Computed values

- Bi_3/1T-PtSe$_2$ (monolayer), unreacted with the surface: GGA-PBEsol (remark: the same calculation in r2SCAN+rVV10 missed its lab check) energy of the heaped or upright form less the flat-lying form 0.81 eV
- 6-atom Sn cluster on bare β-Si$_3$N$_4$(0001), unreacted with the surface: rev-vdW-DF2 (remark: the same calculation in r2SCAN+rVV10 missed its lab check; the surface is metastable, as it has a lower form) energy of the heaped or upright form less the flat-lying form 1.82 eV
- a 4-atom Re cluster on bare θ-TaN(0001), ending in Ta, unreacted with the surface: GGA-PBEsol (remark: the same calculation in r2SCAN+rVV10 missed its lab check) energy of the heaped or upright form less the flat-lying form 2.37 eV
- a 4-atom Nb cluster on bare CoSi2(111), ending in a Si-Co-Si trilayer, unreacted with the surface: r2SCAN+rVV10 (remark: this method missed its lab check; rests on an intact structure that is metastable against reacting with the surface; the flat form isn't level) energy of the heaped or upright form less the flat-lying form 1.06 eV
- 6-atom Pt cluster on the hydroxylated m-HfO$_2$ (-111) surface, with terminal and bridging OH coverages of 2.3 and 2.3 nm⁻², unreacted with the surface: r2SCAN+rVV10 (remark: this method missed its lab check; rests on an intact structure that is metastable against reacting with the surface; the flat form isn't level) energy of the heaped or upright form less the flat-lying form -0.69 eV
- InP(110)-supported Sb_3 cluster (bare support), unreacted with the surface: GGA-PBEsol (remark: the same calculation in r2SCAN+rVV10 missed its lab check) energy of the heaped or upright form less the flat-lying form 0.62 eV
- supported Re_5 cluster on a single layer of MoS$_2$, unreacted with the surface: r2SCAN+rVV10 (remark: this method missed its lab check) energy of the heaped or upright form less the flat-lying form -2.45 eV
- Zn_5 cluster adsorbed on Cu(100), unreacted with the surface: GGA-PBEsol (remark: the same calculation in r2SCAN+rVV10 missed its lab check; a larger cell may hold a lower, longer shape) energy of the heaped or upright form less the flat-lying form 0.63 eV
- W_2 cluster on the bare (0001) surface of hexagonal La$_2$O$_3$, unreacted with the surface: rev-vdW-DF2 (remark: the same calculation in r2SCAN+rVV10 missed its lab check) energy of the heaped or upright form less the flat-lying form 2.00 eV
- supported Mo_2 cluster on a single layer of MoTe$_2$, unreacted with the surface: rev-vdW-DF2 (remark: the same calculation in r2SCAN+rVV10 missed its lab check; the cluster lies on the sheet's other side; rests on an intact structure that is metastable against reacting with the surface) energy of the heaped or upright form less the flat-lying form 0.05 eV
- a 2-atom Zn cluster on bare rutile TiO2(110), unreacted with the surface: HSE06+D3(BJ)//r2SCAN+rVV10 (remark: the same calculation in r2SCAN+rVV10 missed its lab check; the program warned about an electronic state; depends on the slab's thickness) energy of the heaped or upright form less the flat-lying form 0.47 eV
- 3-atom Zn cluster on bare β-Mo$_2$N(001), unreacted with the surface: RPBE (remark: the same calculation in r2SCAN+rVV10 missed its lab check) energy of the heaped or upright form less the flat-lying form 0.95 eV
- Zn_2/1T-HfS$_2$ (monolayer), unreacted with the surface: r2SCAN+rVV10 (remark: this method missed its lab check) energy of the heaped or upright form less the flat-lying form -0.05 eV
- Nb_6 cluster adsorbed on Rh(111), unreacted with the surface: RPBE (remark: the same calculation in r2SCAN+rVV10 missed its lab check) energy of the heaped or upright form less the flat-lying form 0.88 eV
- a 2-atom Zn cluster on bare RuO2(110), unreacted with the surface: GGA-PBEsol (remark: the same calculation in r2SCAN+rVV10 missed its lab check; the slab's magnetism may be an artefact) energy of the heaped or upright form less the flat-lying form 1.99 eV
- MgO(100)-supported Bi_4 cluster (bare support), unreacted with the surface: r2SCAN+rVV10 (remark: this method missed its lab check) energy of the heaped or upright form less the flat-lying form -1.37 eV
- 3-atom Cu cluster on TiN(111) terminated by a complete NH layer at the positions of the next N layer, unreacted with the surface: GGA-PBEsol (remark: the same calculation in r2SCAN+rVV10 missed its lab check; an idealized termination) energy of the heaped or upright form less the flat-lying form -0.41 eV
- RuAl(110)-supported Ta_4 cluster (bare support), unreacted with the surface: r2SCAN+rVV10 (remark: this method missed its lab check; the slab's magnetism may be an artefact) energy of the heaped or upright form less the flat-lying form 2.10 eV
- a 4-atom Zn cluster on monolayer WS2, unreacted with the surface: GGA-PBEsol (remark: the same calculation in r2SCAN+rVV10 missed its lab check) energy of the heaped or upright form less the flat-lying form -0.23 eV
- Zn_4 cluster on graphene, unreacted with the surface: GGA-PBEsol (remark: the same calculation in r2SCAN+rVV10 missed its lab check) energy of the heaped or upright form less the flat-lying form -0.68 eV
- 2-atom Ru cluster adsorbed on Si(111) whose top Si atoms each carry one CH$_3$, unreacted with the surface: r2SCAN+rVV10 (remark: this method missed its lab check; an atom lies within the surface; may include a change of the surface itself; the lowest form lies wholly beneath the top layer; the two forms lie at unlike depths, so it's no preference of shape; the flat form isn't level) energy of the heaped or upright form less the flat-lying form 7.06 eV
- cluster of 2 indium atoms on a silanized, (101)-oriented α-cristobalite SiO$_2$ substrate with 2.4 trimethylsilyloxy and 2.4 OH groups per square nanometre, unreacted with the surface: r2SCAN+rVV10 (remark: this method missed its lab check; may include a change of the surface itself; an atom lies within the surface; the flat form isn't level) energy of the heaped or upright form less the flat-lying form 0.03 eV
- GaAs(110)-supported Sn_3 cluster (bare support), unreacted with the surface: GGA-PBEsol (remark: the same calculation in r2SCAN+rVV10 missed its lab check; the flat form isn't level) energy of the heaped or upright form less the flat-lying form 0.85 eV
- Sb_5 cluster adsorbed on Ir(111), unreacted with the surface: GGA-PBEsol (remark: the same calculation in r2SCAN+rVV10 missed its lab check) energy of the heaped or upright form less the flat-lying form 3.25 eV